{"formula": "MgCdS2", "sg": "P3m1, trigonal", "case": "on the lattice of MgZnS2", "xc": "rMS-RPBEl", "CBM effective mass [m_e]": 0.23}
{"formula": "Ga2BAs3", "sg": "Cmc2_1, orthorhombic", "xc": "r2SCAN", "CBM effective mass [m_e]": 0.29}
{"formula": "LiSr2AuO4", "sg": "P4/mmm, tetragonal", "case": "+1% biaxial strain in the (001) plane", "xc": "HSE06", "CBM effective mass [m_e]": 0.91}
{"formula": "Li3PSe4", "sg": "Pmn2_1, orthorhombic", "case": "-1.6% biaxial strain in the (010) plane", "xc": "r2SCAN", "remark": "doubtful", "CBM effective mass [m_e]": 0.68}
{"formula": "LiIn5S4Se4", "sg": "P-42m", "case": "-1% uniaxial strain along [110]", "xc": "PBEsol", "CBM effective mass [m_e]": 0.14}
{"formula": "YHBrI", "sg": "P-3m1, trigonal", "xc": "MS-B86bl", "CBM effective mass [m_e]": 0.97}
{"formula": "In2SeS", "sg": "P-3m1, trigonal", "xc": "r2SCAN+D3(BJ)", "CBM effective mass [m_e]": 0.15}
{"formula": "cubic KNbO3", "case": "at 4 GPa", "xc": "MVS", "CBM effective mass [m_e]": 0.41}